Calculated properties

Q: What does HSE06 + transition-state theory with r2SCAN prefactors give for the Cl_O defect in a-Ga-Zn-O (Ga/Zn = 1/1) (mean over sites) (remark: a learned potential made the glass; not checked against measurements; a lower hop is often missed; one hop doesn't show how mobile it is)?
A: The log10 of the lowest-barrier hop's rate per second (charge +1, Cl moves to another place, at 100 °C) is -7.4, the log10 of the lowest-barrier hop's rate per second (charge +1, Cl moves to another place, at 250 °C) is -1.5 and the log10 of the lowest-barrier hop's rate per second (charge +1, Cl moves to another place, at 400 °C) is 1.8.

Task: estimate the r2SCAN + transition-state theory result for an O vacancy holding one H in amorphous In-Nb oxide (In:Nb = 5:1) (mean over sites) (remark: a learned potential made the glass; not checked against measurements).
Answer: log10 of the lowest-barrier hop's rate per second (charge +1, H moves among the metals, at 100 °C) -6.1, log10 of the lowest-barrier hop's rate per second (charge +1, H moves among the metals, at 250 °C) -0.7 and log10 of the lowest-barrier hop's rate per second (charge +1, H moves among the metals, at 400 °C) 2.3